Calculated properties

Hf6In2N(10-10) in P-3m1, d_slab = 10.8 Å by rev-vdW-DF2 (remark: doubtful: it includes the strain energy of another functional's geometry) -> surface energy 1.75 J/m²
nickel aluminate (NiAl2O4) in I41/amd, palladium-on-aluminum substitution, 1/8 substitution by TM (remark: doubtful: it includes the strain energy of another functional's geometry) -> substitution energy 6.11 eV
V5S8 in C2/m, Ga substituting for S (site 2 of 3), 1 in 16 by SOGGA11 -> density of states within about 0.4 eV of the Fermi level 0.903 states/eV per atom, spin polarisation near the Fermi level 20.12 %, net spin moment of the cell 12.03 μB, largest spin moment on one atom 1.764 μB
UCoGa in P-62m, Hg substituting for Ga, 16.7% Hg by BEEF-vdW -> density of states within about 0.4 eV of the Fermi level 1.462 states/eV per atom, spin polarisation near the Fermi level 47.66 %, net spin moment of the cell 9.102 μB, largest spin moment on one atom 1.765 μB
2H delafossite copper aluminum oxide, tellurium-on-copper substitution, 1/8 substitution by PBEsol -> calculated widest gap near the Fermi level 1.085 eV, calculated gap between filled and empty levels 0.000 eV
Y2NiF8 in C2/m, neutral interstitial xenon, 33-atom supercell by HSE06 -> largest shift of a host atom 2.346 Å
BiSb7O12 in P1 by PBEsol -> volume 15.8 Å³ per atom
La2Cu2Ga in P4/mbm, zinc-on-gallium substitution, 1/6 substitution by HSE06 -> density of states within about 0.4 eV of the Fermi level 0.613 states/eV per atom
Y2Cr2CSi2(100) in C2/m, d_slab = 4.3 Å by SevenNet-0 (machine-learned potential) -> surface energy 2.22 J/m²
Sr2PrSbO6 in P21/c, neutral praseodymium-site vacancy, 40-atom supercell by PBEsol -> calculated widest gap near the Fermi level 1.132 eV, calculated gap between filled and empty levels 0.437 eV
Ga3Al5P2As6 in R3m, beryllium-on-aluminum substitution (site 4 of 5), 1/15 substitution by PBEsol -> calculated widest gap near the Fermi level 0.859 eV, calculated gap between filled and empty levels 0.000 eV
IrRh2NiAl4 in R-3m by HSE06 -> density of states within about 0.4 eV of the Fermi level 0.386 states/eV per atom
TiAg4Al in Cmmm by r2SCAN -> volume 16.5 Å³ per atom
fluorite-type platinum dialuminide, manganese-on-aluminum substitution, 1/16 substitution by SevenNet-l3i5 (machine-learned potential) -> substitution energy 1.42 eV
EuPd3, thin (111)-oriented layer, ~7 Å thick, outermost Eu replaced by Sc by HSE06 -> density of states within about 0.2 eV of the Fermi level 0.238 states/eV per atom, spin polarisation near the Fermi level 2.36 %, largest spin moment on one atom 6.097 μB
ZnAlAsS in R3m, (11-20) surface, 5.9 Å film by N12 -> electron affinity 4.14 eV
Cs2InCrI3Cl3 in Fmm2 by TPSS -> calculated band gap 1.02 eV
W2S3Te, vanadium-on-tungsten substitution (next to 5 S and 1 Te) in a sheet, 1/12 substitution by LDA (remark: doubtful: the moment doesn't fit the electron count, so bands are partly filled on this k-mesh) -> net spin moment of the cell 0.805 μB, largest spin moment on one atom 0.281 μB
Cd3Zn4Te7 in R3m, silver-on-cadmium substitution (site 2 of 3), 1/9 substitution by r2SCAN (remark: doubtful: the moment doesn't fit the electron count, so bands are partly filled on this k-mesh) -> net spin moment of the cell 0.555 μB, largest spin moment on one atom 0.065 μB
Pd8AgZn2 in C2/m by PET-OMAD-S (machine-learned potential) (remark: without LO-TO splitting) -> top optical phonon 217 cm⁻¹
Mo2NbVSe8 in Pmm2 by rVV10 -> bulk modulus 47 GPa
TiV2Ir in F-43m, neutral antisite titanium on the vanadium sublattice (next to 4 Ir and 4 V), 32-atom supercell by r2SCAN -> density of states within about 0.4 eV of the Fermi level 0.883 states/eV per atom
Mg2InGa in P4/mmm, neutral antisite indium on the magnesium sublattice, 32-atom supercell by PBEsol -> density of states within about 0.4 eV of the Fermi level 0.370 states/eV per atom
Ni5Cu4(001) in I4/mmm, d_slab = 5.2 Å by PBEsol -> work function 4.95 eV